With HISS, we obtain for AgAl$_2$LiSe$_4$ in I-4, #82 a calculated smallest direct gap of 3.723 eV, a hole mass (harmonic mean over directions) of 1.323 m_e, a shear modulus (Hill average) of 20.80 GPa, a Young's modulus (Hill average) of 54.77 GPa, an elastic constant C11 of 69.40 GPa and an elastic constant C12 of 36.84 GPa.